Relaxed structures from a DFT study of N at the Σ19 (116)[1-10] symmetric tilt grain boundary in bcc W

They can include metastable forms and reference structures, such as a clean host or a free molecule. Learned potentials proposed many of the starting structures, and made any amorphous part.

A bicrystal and its third vector (NW100), relaxed in r2SCAN:
101
Lattice="4.4816 6.9066 -0.0066 -4.4816 6.9066 -0.0025 -0.0119 -0.0174 26.416" pbc="T T T"
W -1.121 4.729 0.918
W -1.121 11.634 0.909
W -3.361 7.048 1.128
W 1.12 7.047 1.13
W -1.121 2.181 1.67
W -1.119 9.088 1.662
W 1.121 4.361 2.31
W 1.12 11.269 2.31
W 3.361 6.611 2.749
W -1.12 6.61 2.756
W 1.121 1.855 3.233
W 1.12 8.761 3.234
W -1.119 4.017 3.83
W -1.12 10.924 3.822
W -3.361 6.226 4.292
W 1.121 6.226 4.284
W -1.12 8.401 4.802
W 3.362 8.401 4.805
W 1.121 3.675 5.328
W 1.12 10.583 5.327
W -1.12 5.857 5.844
W 3.362 5.857 5.837
W -3.359 8.04 6.339
W 1.121 8.039 6.344
W -1.119 3.316 6.868
W -1.12 10.223 6.866
W -3.36 5.498 7.395
W 1.121 5.496 7.385
W -1.12 7.676 7.885
W 3.364 7.678 7.885
W 1.122 2.964 8.383
W 1.121 9.87 8.376
W -1.122 5.137 8.942
W -1.12 12.046 8.937
W -3.358 7.307 9.432
W 1.122 7.301 9.438
W -1.119 2.617 9.888
W -1.117 9.52 9.899
W 1.117 4.785 10.52
W 1.119 11.688 10.53
W -1.125 6.889 10.985
W 3.369 6.919 10.968
W 1.136 9.131 11.317
W 1.128 2.264 11.359
W -1.118 11.397 12.138
W -1.131 4.473 12.169
W -1.118 1.887 12.745
W -3.356 6.622 12.719
W 1.111 6.579 12.726
W -1.123 8.784 12.76
N -0.245 10.339 13.79
W 1.079 2.134 14.132
W 1.195 8.889 14.131
W -1.153 6.714 14.341
W 3.349 6.73 14.337
W 1.039 11.555 14.834
W 1.093 4.686 14.888
W -1.145 9.446 15.516
W -1.133 2.516 15.554
W 1.086 7.148 16.001
W -3.38 7.175 15.973
W -1.147 5.016 16.47
W -1.161 11.955 16.492
W 1.101 9.755 17.036
W 1.097 2.859 17.054
W -1.152 7.555 17.507
W 3.338 7.561 17.52
W -3.386 5.382 18.029
W 1.092 5.377 18.043
W -1.144 10.102 18.545
W -1.147 3.205 18.566
W -3.386 7.929 19.063
W 1.094 7.925 19.069
W -1.149 5.745 19.578
W 3.337 5.744 19.578
W 1.096 3.558 20.093
W 1.096 10.463 20.086
W -1.145 8.286 20.614
W 3.337 8.284 20.617
W -3.386 6.105 21.119
W 1.095 6.107 21.116
W -1.146 3.91 21.615
W -1.146 10.817 21.602
W 1.096 1.736 22.169
W 1.095 8.645 22.169
W -1.145 6.48 22.671
W 3.335 6.482 22.664
W 1.097 4.26 23.11
W 1.095 11.168 23.107
W -1.145 2.093 23.766
W -1.146 8.999 23.76
W -3.387 6.879 24.202
W 1.096 6.88 24.206
W -1.146 4.622 24.574
W -1.145 11.528 24.564
W 1.093 2.392 25.401
W 1.096 9.301 25.403
W -1.145 7.179 25.944
W 3.336 7.18 25.945
W 1.096 4.987 25.961
W 1.095 11.892 25.961

A bicrystal and its third vector (NW50), relaxed in r2SCAN:
51
Lattice="4.4816 0 -0.0054 0 6.9066 -0.0049 -0.0316 -0.0187 26.4539" pbc="T T T"
W 3.362 4.734 0.913
W 1.122 0.145 1.129
W 3.363 2.185 1.665
W 1.121 4.371 2.312
W 3.362 6.617 2.751
W 1.123 1.862 3.233
W 3.363 4.026 3.825
W 1.122 6.234 4.285
W 3.364 1.502 4.805
W 1.122 3.683 5.329
W 3.364 5.865 5.838
W 1.123 1.141 6.343
W 3.363 3.322 6.867
W 1.123 5.503 7.387
W 3.364 0.778 7.887
W 1.121 2.97 8.384
W 3.361 5.145 8.935
W 1.123 0.407 9.439
W 3.362 2.622 9.906
W 1.118 4.79 10.525
W 3.36 0.007 10.975
W 1.137 2.236 11.337
W 3.356 4.49 12.132
W 1.106 6.609 12.715
W 3.343 1.887 12.777
N 4.219 3.435 13.811
W 1.137 1.95 14.164
W 3.303 6.695 14.353
W 0.995 4.635 14.882
W 3.305 2.534 15.559
W 1.053 0.237 16.043
W 3.281 5.034 16.535
W 1.065 2.838 17.073
W 3.293 0.644 17.557
W 1.054 5.367 18.072
W 3.297 3.19 18.588
W 1.054 1.014 19.108
W 3.296 5.737 19.617
W 1.059 3.547 20.125
W 3.298 1.37 20.657
W 1.057 6.097 21.153
W 3.298 3.901 21.647
W 1.057 1.729 22.206
W 3.297 6.473 22.703
W 1.058 4.251 23.148
W 3.298 2.085 23.802
W 1.057 6.872 24.238
W 3.298 4.613 24.609
W 1.058 2.387 25.437
W 3.298 0.267 25.985
W 1.056 4.984 25.999
